Calculated properties

SrCo2As2 (I4/mmm)
functional: r2SCAN
density of states within about 0.2 eV of the Fermi energy: 0.516 states/eV per atom
spin polarisation near the Fermi level: 21.30 %
maximum spin magnetic moment on a single atom: 0.749 Bohr magnetons

Mo2C (R-3m)
functional: LDA
density of states within about 0.2 eV of the Fermi energy: 0.540 states/eV per atom
average Fermi velocity: 5.540 10⁵ m/s

TaRh₂Ni (P4/mmm)
functional: HSE06
density of states within about 0.2 eV of the Fermi energy: 0.695 states/eV per atom
average Fermi velocity: 3.310 10⁵ m/s

TiTaSi (P4/nmm)
functional: HSE06
density of states within about 0.2 eV of the Fermi energy: 0.458 states/eV per atom